## HNMe2 adsorbed on α-cristobalite SiO2(101) with 2.4 OSiMe3 and 2.4 OH per nm², coverage 0.61 per nm², intact
CCSD(T)-corrected RPA+rSE//r2SCAN+rVV10 results
remark: not checked against measurements; distant slab atoms move, so it may depend on the cell's size; one of several forms of this termination
adsorption energy (negative if bound): -0.62 eV

## HCHO adsorbed on hydroxylated monoclinic HfO2(-111), with 2.3 terminal OH and 2.3 bridging OH per nm², coverage 0.76 per nm², intact
RPBE-D3//r2SCAN+rVV10 results
remark: not checked against measurements; a bond of the surface opens
adsorption energy (negative if bound): -1.03 eV